amorphous form of InGaZnO$_{4}$, Ga atom (bonded to 4 O; 3.35 Å from the defect) at an O vacancy holding one H (charge -1; as H on metal; the missing O was bonded to 2 In and 1 Zn; nearest metals In at 1.9 Å, Zn at 2.2 Å, In at 2.2 Å, Ga at 3.3 Å and Ga at 3.6 Å) / LAK on r2SCAN geometries (remark: such values missed their lab check; a learned potential made the glass; it may ionize in a larger cell; metals trap two of the electrons, and in HSE06 such forms are almost never as stable as charge +1; includes a lasting rearrangement of the glass) / ⁷¹Ga quadrupole coupling C_Q (eQV_zz/h) -11.4 MHz